Calculated properties

[PET-OMat-S (machine-learned potential)] LuAu2B2C (I4/mmm): ΔE_f = -0.08 eV per atom
[PBE+D3(BJ)] In5Ga3Te3Se5 (Cm): ΔE_f = -0.39 eV per atom
[SevenNet-l3i5 (machine-learned potential)] NaCl-type lanthanum mononitride: ΔE_f = -1.37 eV per atom [experimental value: formation enthalpy -72 kcal/mol, or -1.56 eV/atom (298 K)]
[DFT-LDA] 1T-ZrSe2 (P-3m1) (remark: doubtful: it includes the strain energy of another functional's geometry): ΔE_f = -1.33 eV per atom
[DFT-LDA] Sr2HfTiO6 (C2/m): ΔE_f = -3.88 eV per atom
[SevenNet-0 (machine-learned potential)] Co10Pd5Ni (Pm): ΔE_f = 0.08 eV per atom
[DFT (PBE)] Nb6AlSiC4 (P-6m2, No. 187) (remark: doubtful: it includes the strain energy of another functional's geometry): ΔE_f = -0.60 eV per atom
[DFT-LDA] Cd3SSeTe (Imm2): ΔE_f = -0.48 eV per atom
[MS2] InB5N2Sb4 (P3m1) (remark: doubtful: it includes the strain energy of another functional's geometry): ΔE_f = 0.48 eV per atom
[PET-OMat-S (machine-learned potential)] CrNbVN3 (P-62c): ΔE_f = -0.84 eV per atom
[PET-OMat-S (machine-learned potential)] ScAlPAs (Cc): ΔE_f = -0.68 eV per atom
[AM05] tetragonal hafnium dioxide: ΔE_f = -3.56 eV per atom [experimental value: HfO2 (monoclinic, P21/c): formation enthalpy -1144.7 kJ/mol (298 K)]